DFT results

B20 NiSi, Bi(Ni), sublattice concentration 1/16 by DFT-LDA (remark: doubtful: the average over energy may be far from the value at the Fermi level itself, and can even change the other way) → mean density of states in a window of roughly ±0.4 eV centred on E_F 0.396 states/eV per atom
Ti6CO2 [P-31m], neutral C interstitial, 27-atom cell by r²SCAN+rVV10 → mean density of states in a window of roughly ±0.4 eV centred on E_F 0.673 states/eV per atom